First-principles data

## tetragonal Be1 Mg3 N2 O1 [P4/mmm, #123]
TPSS results
volume per atom: 10 Å³/atom

## MgCdZnO3 [R3m]
HSE06 hybrid DFT results
volume per atom: 13 Å³/atom